Q: What does r2SCAN+rVV10 give for the etch step (*Ge)(*GeH)2GeF + HF(g) + NH3(g) → (*GeH)2GeF2 + *GeH + NH3(g) (HF breaking the Ge-Ge back bond, with NH3 as the proton's relay) on Ge(110) with a monolayer of H (one on each outermost Ge atom) (1.36 nm² supercell) (remark: the saddle covers only a later part of the step)?
A: The zero-point correction to the activation barrier (from the adsorbed state) is -0.12 eV and the zero-point correction to the transition-state energy (relative to the separated reactants) is 0.04 eV.

Task: estimate the r2SCAN+rVV10 result for the etch step (*N)2Si(OH)2 + H2O(g) → (*N)Si(OH)3 + *NH (H2O breaking the Si-N back bond; once the site has reacted with 1 H2O; the site also has a dative bond to *NH2) on OH/NH-terminated β-Si₃N₄(0001) (6.0 OH/nm², 6.0 NH/nm²) (1.50 nm² supercell) (remark: the surface is metastable, as it has a lower form).
Answer: zero-point correction to the activation barrier (from the adsorbed state) -0.04 eV, zero-point correction to the transition-state energy (relative to the separated reactants) 0.07 eV and zero-point correction to the adsorption energy before reaction 0.11 eV

Q: What does r2SCAN+rVV10 give for the reaction (O)2SiH(NMe2)* + H2O → (O)2SiH(OH)* + HNMe2 (co-reactant's ligand exchange; following O-H* + SiH(NMe2)3 → O-SiH(NMe2)2* + HNMe2 and then O-H* + O-SiH(NMe2)2* → (O)2SiH(NMe2)* + HNMe2; the grafted Si is bonded to two O of the surface) on non-crystalline SiO₂ bearing 4.1 surface OH groups per nm² (1.45 nm² surface cell) (remark: one patch of a glass that a learned potential made)?
A: The zero-point correction to the activation barrier (from the adsorbed state) is -0.08 eV, the zero-point correction to the transition-state energy (relative to the separated reactants) is 0.03 eV, the zero-point correction to the adsorption energy before reaction is 0.11 eV and the zero-point correction to the reaction energy (from the separated reactants to the separated products) is 0.09 eV.

Q: What does r2SCAN+rVV10 give for the etch step (*NH)2(*O)Si(OH) + HF(g) + H2O(g) → (*NH)(*O)SiF(OH) + *NH2 + H2O(g) (HF breaking the Si-N back bond, with H2O as the proton's relay) on Si₂N₂O (amorphous, surface groups per nm²: 1.7 NH₂, 3.4 OH, 3.4 NH) (Si center, neighbors before reaction O (1.62 Å), O (1.66 Å), N (1.70 Å) and N (1.73 Å), scission of the 1.73 Å bond, 1.18 nm² cell) (remark: one patch of a glass that a learned potential made; one site of one small amorphous model; the surface is metastable, as it has a lower form)?
A: The zero-point correction to the activation barrier (from the adsorbed state) is 0.03 eV and the zero-point correction to the co-adsorption energy of both molecules before reaction is 0.12 eV.